orthorhombic InBi (indium bismuthide) [Pmmn, #59], -3% biaxial strain in the (001) plane / RPBE+D3 (remark: doubtful) / average Fermi velocity 9.474 10⁵ m/s
trigonal CuBiTe$_2$ [P3m1, #156] / DFT (LDA) (remark: doubtful) / average Fermi velocity 4.033 10⁵ m/s
cubic CaIn [Pm$\bar{3}$m, #221] / PBEsol+SOC / average Fermi velocity 8.433 10⁵ m/s
monoclinic SbIn [C2/m, #12] / SCAN (remark: doubtful) / average Fermi velocity 12.25 10⁵ m/s